amorphous Si2N2O with NH2, OH and NH surface densities of 1.7, 3.4 and 3.4 nm⁻², respectively, etch step (*N)(*O)2Si(NH2) + HF(g) → (*N)(*O)SiF(NH2) + *OH (HF breaking the Si-O back bond, with a neighbouring group of the surface as the proton's relay), cleavage of the 1.63 Å bond of the Si initially coordinated by O at 1.63 and 1.64 Å and N at 1.71 and 1.72 Å, cell area 1.18 nm² by HSE06-D3(BJ)//r2SCAN+rVV10 (remark: its edge-sharing tetrahedra may be unusually reactive; one patch of a glass that a learned potential made; one site of one small amorphous model; the surface is metastable, as it has a lower form) => computed thin-slab band gap including surface states with the products adsorbed 5.14 eV
a-Ga-Zn-O (cation ratio Ga:Zn = 1:2), O atom (of a hydroxyl; neighbours Zn at 1.94 Å (which has 4 O), Zn at 2.05 Å (4 O), Zn at 2.25 Å (3 O); H at 0.969 Å; 0.97 Å from the defect) at interstitial H (charge -1; as a hydroxyl; nearest metals Zn at 2.3 Å, Zn at 2.4 Å, Zn at 2.4 Å, Zn at 2.7 Å and Ga at 2.9 Å) by HSE06 on r2SCAN geometries (remark: such values missed their lab check; a learned potential made the glass; it may ionize in a larger cell; metals trap two of the electrons, and in HSE06 such forms are almost never as stable as charge +1; includes a lasting rearrangement of the glass) => electric quadrupole coupling constant C_Q of the O-17 nucleus -5.89 MHz, η_Q 0.70
amorphous indium gallium zinc oxide with an atomic ratio of In:Ga:Zn = 2:1:2, Zn atom (neighbours O at 1.90, 1.95, 2.00 and 2.02 Å; nearest metal Zn at 3.06 Å; 2.7 Å from the defect) at an O vacancy (charge +2; the missing O was bonded to 1 In, 1 Ga and 1 Zn; nearest metals Zn at 2.7 Å, Zn at 2.7 Å, Ga at 2.8 Å, In at 3.1 Å and Ga at 3.6 Å) by HSE06 ΔSCF on r2SCAN geometries (remark: not checked against measurements; a learned potential made the glass; includes a lasting rearrangement of the glass; without the cell's charged background, about 0.2 eV higher per unit of positive charge) => zinc 2p core-level binding energy minus its mean value in the film without defects 0.04 eV
fluorine interstitial (F_i) in amorphous In-Zn oxide with In:Zn = 1:2, site where it relaxes to a fluoride ion in the -1 charge state, F coordinated to two In (2.21, 2.23 Å) and one Zn (2.33 Å), Fermi level at the CBM, referenced to ½F2 by DD-PBE0 (remark: a learned potential made the glass; not checked against measurements; one site in one model) => defect formation energy E^f[X^q] for q = -1 -3.26 eV